| compound | system | method | remark | ¹⁷O a_iso [MHz] | ¹⁷O hyperfine principal value (smallest in magnitude) [MHz] | principal value of A(¹⁷O) with the second-largest magnitude [MHz] | largest-magnitude principal component of the oxygen-17 hyperfine interaction [MHz] |
|---|---|---|---|---|---|---|---|
| amorphous InGaZnO4 of low density (4.75 g/cm³) | O atom (neighbours Zn at 1.91 Å (which has 3 O), In at 2.07 Å (5 O), In at 2.15 Å (3 O); 2.88 Å from the defect) at an O vacancy holding one H (charge 0; as H on metal; the missing O was bonded to 2 In, 1 Ga and 1 Zn; nearest metals Zn at 2.0 Å, Ga at 2.2 Å, In at 2.6 Å, In at 2.9 Å and Ga at 3.2 Å) | r²SCAN | not checked against measurements; a learned potential made the glass; this form is never the stable one in HSE06 | -133 | -124 | -124 | -151 |